Calculated properties

Crystal & Symmetry & Case & Theory & Surface energy [J/m2] \\
\hline
VPd2Zn & P4/mmm & (110) surface, 5.8 Å film & r2SCAN+D3(BJ) & 2.35 \\
YAgSSe & R-3m & (0001) surface, 10.9 Å film & PET-MAD-S 1.6 (machine-learned potential) & 0.38 \\